| compound | system | method | result |
|---|---|---|---|
| gaseous Rh(C5Me5)(CO)⁻ | doublet, anion of: carbonyl(pentamethylcyclopentadienyl)rhodium | ωB97X-D3(BJ) | length of the shortest bond between central Rh and ligand C 1.804 angstrom; longest Rh–C distance from the central atom to a ligand 2.336 angstrom; C-Rh-C5Me5 angle 151 degrees |
| gaseous RhCp(PH3)⁺ | doublet, cation of: (cyclopentadienyl)(phosphine)rhodium | ωB97X-D3(BJ) | length of the shortest bond between central Rh and ligand C 2.138 angstrom; longest Rh–C distance from the central atom to a ligand 2.248 angstrom; Rh-P internuclear distance 2.303 angstrom; Cp–Rh–P bond angle 130 deg |
| gaseous Rh(C5Me5)(chd) | chd: 1,3-cyclohexadiene | PBE0-D3(BJ) | shortest Rh-C bond length (center to ligand) 2.093 angstrom; longest Rh-C bond length, centre to ligand 2.258 angstrom; intrinsic atomic orbital charge on the central Rh 0.69 e; q_Bader(Rh), central atom 0.47 e |
| gaseous RhCp(CO)(CNMe)⁻ | doublet, anion of: carbonyl(cyclopentadienyl)(methyl isocyanide)rhodium | ωB97X-D3(BJ) | length of the shortest bond between central Rh and ligand C 1.803 angstrom; longest Rh–C distance from the central atom to a ligand 2.430 angstrom; θ_C-Rh-C 90 deg; narrowest C-Rh-Cp angle 128 deg; maximum C–Rh–Cp angle 142 deg |
| gaseous Rh(EtCp)(CO)2⁺ | doublet, cation of: dicarbonyl(ethylcyclopentadienyl)rhodium | ωB97X-D3(BJ) | length of the shortest bond between central Rh and ligand C 1.958 angstrom; longest Rh–C distance from the central atom to a ligand 2.257 angstrom; θ_C-Rh-C 96 deg; C-Rh-EtCp angle 130 degrees |
| gaseous RhCp(CO)(NMe3) | name: carbonyl(cyclopentadienyl)(trimethylamine)rhodium | ωB97X-D3(BJ) | length of the shortest bond between central Rh and ligand C 1.820 angstrom; longest Rh–C distance from the central atom to a ligand 2.321 angstrom; Rh-N internuclear distance 2.171 angstrom; angle at Rh between C and the center of the Cp ring 136 deg; θ(C–Rh–N) 91 deg; Cp–Rh–N bond angle 133 deg |
| gaseous Rh(allyl)3⁻ | doublet, rearranged, anion of: tris(allyl)rhodium | ωB97X-D3(BJ) | minimum Rh-C distance 2.102 angstrom |
| gaseous RhCp(CNMe)⁺ | doublet, cation of: (cyclopentadienyl)(methyl isocyanide)rhodium | ωB97X-D3(BJ) | length of the shortest bond between central Rh and ligand C 2.003 angstrom; longest Rh–C distance from the central atom to a ligand 2.243 angstrom; angle at Rh between C and the center of the Cp ring 132 deg |